## titanium disilicide (Fddd, No. 70), W randomly substituted for Ti, Ti-site fraction 36%, overall site fraction 11.9/100, no phonons, direction-averaged
r²SCAN + Kubo-Greenwood on PBEsol geometries results
electrical resistivity in the T → 0 limit: 85.2 micro-ohm cm
specific residual resistivity of the defects ρ0/c: 7.2 μΩ cm per % of sites

## Co2Si (Pnma), randomly placed interstitial O atoms, 3.1 per 100 lattice sites, begun with parallel moments, atoms at rest, averaged over directions, two spin channels in parallel
LDA + Kubo-Greenwood on PBEsol geometries results
remark: not checked against measurements; may be somewhat high, as the method gives the perfect crystal a resistivity too; spin mixing could raise it; unreliable and perhaps mostly an artifact, as the method gives even the perfect crystal a sizable resistivity; the host has few or slow carriers, so it may be off severalfold; any ferromagnetism of this host is weak, and may not be real
electrical resistivity in the T → 0 limit: 128 micro-ohm cm
specific residual resistivity of the defects ρ0/c: 41 μΩ cm per % of sites